First-principles data

tetragonal Ca5Ge3 (space group No. 140), wavelength: 190, thickness: 10; DFT (r2SCAN) (remark: only rough, in a semimetal); ω_p,mid/ω_p,max (principal values) 1
hexagonal Sc3Tc (space group No. 194); r²SCAN+rVV10; ω_p,mid/ω_p,max (principal values) 0.93; flat-surface solar absorptance 38 %; T_vis (daylight, 10 nm thick film) 19 %; plasmonic quality factor −ε_1/ε_2 at 633 nm 0.17; reflectivity R(λ = 633 nm) 61 %; polarization contrast in reflectance at 633 nm 1 points
orthorhombic La3IrSn (space group No. 62); DFT (r2SCAN); ω_p,mid/ω_p,max (principal values) 0.98; flat-surface solar absorptance 48 %; T_vis (daylight, 10 nm thick film) 29 %; plasmonic quality factor −ε_1/ε_2 at 633 nm 0.04; reflectivity R(λ = 633 nm) 53 %; polarization contrast in reflectance at 633 nm 7 points
hexagonal Sc5NiPb3 (space group No. 193); DFT (r2SCAN); ω_p,mid/ω_p,max (principal values) 0.51; flat-surface solar absorptance 48 %; T_vis (daylight, 10 nm thick film) 26 %; plasmonic quality factor −ε_1/ε_2 at 300 nm 0.00; reflectivity R(λ = 300 nm) 47 %; polarization contrast in reflectance at 300 nm 3 points
orthorhombic Sc3Zn11 (space group No. 71); DFT (r2SCAN); ω_p,mid/ω_p,max (principal values) 0.80; flat-surface solar absorptance 37 %; T_vis (daylight, 10 nm thick film) 30 %; plasmonic quality factor −ε_1/ε_2 at 800 nm 0.74; reflectivity R(λ = 800 nm) 70 %; polarization contrast in reflectance at 800 nm 6 points
MnP-type NiSi (space group Pnma); DFT (r2SCAN); ω_p,mid/ω_p,max (principal values) 0.96; flat-surface solar absorptance 47 %; T_vis (daylight, 10 nm thick film) 22 %; plasmonic quality factor −ε_1/ε_2 at 250 nm 0.00; reflectivity R(λ = 250 nm) 48 %; polarization contrast in reflectance at 250 nm 5 points
hexagonal ZrCu2Zn3 (space group No. 191); r²SCAN+rVV10; ω_p,mid/ω_p,max (principal values) 0.74; flat-surface solar absorptance 39 %; T_vis (daylight, 10 nm thick film) 33 %; plasmonic quality factor −ε_1/ε_2 at 633 nm 0.49; reflectivity R(λ = 633 nm) 60 %; polarization contrast in reflectance at 633 nm 4 points
ScNi2Al (space group Fm-3m); r²SCAN+rVV10; ω_p,mid/ω_p,max (principal values) 1; flat-surface solar absorptance 41 %; T_vis (daylight, 10 nm thick film) 38 %; plasmonic quality factor −ε_1/ε_2 at 633 nm 0.00; reflectivity R(λ = 633 nm) 39 %; polarization contrast in reflectance at 633 nm 0 points